Computed values

DFT (PBE) gives KNi₂S₂ (I4/mmm) a net spin moment of 0.00 Bohr magnetons per atom.

DFT (r2SCAN) gives Ti₂Au₃Sn₃ (Imm2) a net spin moment of 0.00 Bohr magnetons per atom.

r2SCAN+rVV10 predicts that LiMnP (Pnma) has a net spin moment of 0.00 Bohr magnetons per atom.

DFT (r2SCAN) gives LiNi₂Si₂ (I4/mmm) a net spin moment of 0.00 Bohr magnetons per atom.

DFT (r2SCAN) predicts that Ta₅Si₃B (P6₃/mcm) has a net spin moment of 0.00 Bohr magnetons per atom.

r2SCAN+rVV10 gives CuMoCl4 (R-3) (remark: the magnetic order is undecided) a net spin moment of 0.00 Bohr magnetons per atom.

DFT (r2SCAN) gives NaTmF4 (Pmn21) (remark: 4f moments left out) a net spin moment of 0.00 Bohr magnetons per atom.

DFT (PBE) predicts that Y₃ZrIn₄ (Im-3m) has a net spin moment of 0.00 Bohr magnetons per atom.

DFT (r2SCAN) predicts that DyAsO₄ (I4₁/amd) (remark: 4f moments left out) has a net spin moment of 0.00 Bohr magnetons per atom.

r2SCAN+rVV10 gives SrCaS₂ (P4/mmm) a net spin moment of 0.00 Bohr magnetons per atom.

r2SCAN+rVV10 gives NaGeBr3 (Cmc21) a net spin moment of 0.00 Bohr magnetons per atom.

r2SCAN+rVV10 predicts that Cs₃AlCl₆ (C2/m) has a net spin moment of 0.00 Bohr magnetons per atom.

DFT (r2SCAN) gives NaEuTiO₄ (P4/nmm) a net spin moment of 0.86 Bohr magnetons per atom.

DFT (r2SCAN) predicts that BaPt2Cu3 (P6/mmm) has a net spin moment of 0.00 Bohr magnetons per atom.

DFT (r2SCAN) gives RbFe(CO₃)₂ (R-3m) a net spin moment of 0.00 Bohr magnetons per atom.

DFT (r2SCAN) gives Li₂NiF₄ (P2) (remark: the magnetic order is undecided) a net spin moment of 0.17 Bohr magnetons per atom.